First-principles data

## Ru(0001), with a quarter layer of O in hcp hollows (2×2), C atom (in a molecule with no bond to the surface; bonded to 3 H and Si; 1.5 Å above the adsorbate-free surface's top heavy atom) of intact adsorbed SiMe3(OMe), coverage 0.99 per nm²
RPBE ΔSCF on r2SCAN+rVV10 geometries results
remark: its lab check passed, but had no case like this
C 1s binding energy (referenced to the Fermi level, calibrated to one measured line): 283.85 eV

## Mo replacing Co at the coincident-site interface formed by Si-terminated CoSi2(111) and β-Si3N4(0001), most favorable segregation site, 1 solute per 0.49 nm², supercell with 4:1 surface cells, rotation angle 0°, in-plane strains in Si3N4 of -1.2% and -1.2%
DFT (r2SCAN) results
remark: an idealized interface, with no sites tried inside the Si3N4
solute-to-nearest-Si distance for the Mo solute: 2.46 angstrom
solute-to-nearest-Co distance for the Mo solute: 3.26 angstrom
net atomic charge of the Mo solute (Bader): 0.08 e
volume of the Voronoi polyhedron around the Mo solute: 15.6 Å³

## P-doped β-Ga2O3 (C2/m, 1.67% of Ga sites substituted, 6.3×10²⁰ cm⁻³), dopants: neutral and periodic, site neighbors: 4 O, lattice: undoped r2SCAN, site symmetry: m, SOC: off
TASK on r2SCAN geometries results
remark: not checked against measurements
Ω_cell × rms electron–dopant matrix element M_kk′ for k and k′ 0.56 Å⁻¹ apart at 0.92 eV from the band edge: 8 eV Å³

## α-aluminum(III) oxide (R-3c, No. 167), hydrogen–magnesium defect pair (H_i–Mg_Al), overall spin moment 2 μB when the defect charge is +2, 1 μB when it is +1
hybrid DFT (HSE06) results
remark: it has rearranged away from the named sites; one charge is never the lowest (negative U); such values missed their lab check
effective harmonic phonon energy of the q = +2 potential energy curve in the +2/+1 configuration coordinate diagram: 56 meV
relaxation energy in charge state +1, from the equilibrium geometry of charge state +2: 1.26 eV
Huang–Rhys factor in charge state +1, starting from the geometry of charge state +2: 18
effective harmonic phonon energy of the q = +1 potential energy curve in the +2/+1 configuration coordinate diagram: 61 meV
full width at half maximum of the emission band at 0 K for electron capture at charge +2: 0.60 eV

## monoclinic zirconium(IV) oxide, tungsten-on-zirconium substitution (W_Zr)
hybrid DFT (HSE06) results
remark: this charge state isn't settled
nearest-neighbour distance d_NN of W (neighbour: O), charge -3: 2.04 angstrom
off-center distance of the W dopant, charge state -3: 0.65 angstrom
nearest-neighbour distance d_NN of W (neighbour: O), charge -4: 2.07 angstrom
off-center distance of the W dopant, charge state -4: 0.67 angstrom

## Ni2Al3 (P-3m1), Br migration by the interstitial mechanism, at rest Br takes a site of Ni and pushes that atom out
DFT (r2SCAN) results
remark: not checked against measurements; the lowest interstitial has a host atom off its site, which may take a high barrier to reach; reaching this path from the most stable site may cost more
migration barrier for 3D diffusion without ZPE correction: 2.87 eV
zero-point-corrected energy barrier to three-dimensional migration: 2.86 eV

## Si(001)-(2×1) slab with the remaining surface sites passivated by hydrogen, band of the symmetric Si-H stretch of SiH3 bonded to Si (one mode per cell) at the reacting site after the step SiH3Cl(g) → SiH3* + Cl* (at the two atoms of one dimer (bare Si and bare Si)), cell area 2.4 nm²
r2SCAN+rVV10 results
remark: the product may have lower forms
⟨d⟩ of the stretching bonds: 1.486 angstrom
bond-projected interatomic force constant in Cartesian coordinates: 16.6 eV/Å²

## entrance-channel complex of the gas-phase SiH2I2 + (CH3)2NNH2 → SiHI2NHN(CH3)2 + H2 protolysis, multiplicity: singlet
ωB97M-V//ωB97X-D3(BJ) results
remark: not checked against measurements
H − H(separated reactants) at 298 K: -32.2 kJ/mol